Computed values

AlS2Sc4Se [P2/m] / r²SCAN / heat of formation: -1.6 eV/atom